[r2SCAN meta-GGA] La2Pd21Si6 (Fm-3m): R at λ = 450 nm = 47 %, R at λ = 550 nm = 56 %, R at λ = 633 nm = 59 %, R at λ = 650 nm = 58 %
[r2SCAN meta-GGA] Fe12 P7 Tb2 (No. 6): formation energy = -0.56 eV/atom